The (112̄0) surface of CdS [R3m] (10.3 Å thick) was studied in HSEsol, where its electron affinity equals 4.1 eV. As measured, CdS (P63mc) has an electron affinity of 4.6 eV.

The (010) surface of CaH₂PbO₂Br₂ [Cm] (5.8 Å thick) was studied in DFT (r2SCAN), where its electron affinity equals 3.0 eV.

Within DFT-LDA, an isolated sheet of Sb₂S₃ [P2₁/c] (1L nanosheet) is found to have an electron affinity of 3.7 eV.

The (001) surface of MgSi₂O₅ [Cmcm] (19.2 Å thick) was studied in rVV10, where its electron affinity equals 4.0 eV.

Within MS1, the (11-20) surface of RbNaPb2As2 [P3m1] (10.7 Å film) is found to have an electron affinity of 3.0 eV.

Within DFT (PBEsol), the (001) surface of Ba2HfO4 [I4/mmm] (6.7 Å film) (remark: doubtful) is found to have an electron affinity of 1.2 eV.

Within DFT (r2SCAN), the (10-10) surface of NaLuSe2 [R-3m] (10.4 Å film) is found to have an electron affinity of 4.2 eV.

An isolated sheet of Bi₅SbSe₃Te₆ was studied in DFT (r2SCAN) (remark: doubtful), where its electron affinity equals 4.7 eV.